Mg3Hg4S2Se5 in R3m by PET-OMAD-S (machine-learned potential) => lowest optical phonon frequency at Γ (imaginary shown as negative) 14.60 cm⁻¹
Sn2S3Se in Cm, (100) biaxial strain, ε = -0.75% by PBE+D3(BJ) => lowest optical phonon frequency at Γ (imaginary shown as negative) 64.79 cm⁻¹
CuPt-ordered GaAlAs2 in R3m, at 1 GPa by LDA => lowest optical phonon frequency at Γ (imaginary shown as negative) 63.76 cm⁻¹
Te-I, +2% uniaxial deformation along [1-100] by SevenNet-l3i5+D3(BJ) (machine-learned potential) => lowest optical phonon frequency at Γ (imaginary shown as negative) 54.51 cm⁻¹
Pd3Li in Pm-3m, on the lattice of Pd3Sn by revPBE => lowest optical phonon frequency at Γ (imaginary shown as negative) 100.7 cm⁻¹
mercury zinc telluride HgZnTe2 in P-4m2 by PBE => lowest optical phonon frequency at Γ (imaginary shown as negative) 28.08 cm⁻¹
Co-Pd compound Co2Pd in P-3m1, (0001) biaxial strain, ε = -3% by MEAM (force field) => lowest optical phonon frequency at Γ (imaginary shown as negative) 145.8 cm⁻¹
rock-salt ZrN in Fm-3m, +2% biaxial strain in the (001) plane by PET-MAD-S 1.6 (machine-learned potential) => lowest optical phonon frequency at Γ (imaginary shown as negative) 423.8 cm⁻¹
hafnium zirconium carbide HfZrC2 in R-3m, (0001) biaxial strain, ε = +1% by PBE => lowest optical phonon frequency at Γ (imaginary shown as negative) 154.7 cm⁻¹
R8 Si in R-3, +0.5% uniaxial strain along [0001] by SCC-DFTB (tight binding) => lowest optical phonon frequency at Γ (imaginary shown as negative) 133.1 cm⁻¹
lithium magnesium zirconium oxide Li2MgZrO4 in I-4m2, +1.6% uniaxial deformation along [001] by PBEsol => lowest optical phonon frequency at Γ (imaginary shown as negative) -94.07 cm⁻¹, ε_∞ (isotropic average) 4.021, mean long-wavelength refractive index 2.005, n_e − n_o 0.034
YTaO2S2 in R-3m by SevenNet-0 (machine-learned potential) => lowest optical phonon frequency at Γ (imaginary shown as negative) -176.5 cm⁻¹
ZrMoN2 in P-6m2 by PET-OMAD-S (machine-learned potential) => lowest optical phonon frequency at Γ (imaginary shown as negative) 144.3 cm⁻¹
ruthenium palladium titanium silicide RuPdTiSi6 in P3m1 by MACE-MPA-0 (machine-learned potential) => lowest optical phonon frequency at Γ (imaginary shown as negative) 48.40 cm⁻¹
wurtzite InP in P63mc, (0001) biaxial strain, ε = -1% by PBE+D3(BJ) => lowest optical phonon frequency at Γ (imaginary shown as negative) 46.76 cm⁻¹
AlBN2 in P-4m2, +2% biaxial strain parallel to (110), zero out-of-plane strain by PBEsol => lowest optical phonon frequency at Γ (imaginary shown as negative) 413.3 cm⁻¹, ε_∞ (isotropic average) 4.938, mean long-wavelength refractive index 2.222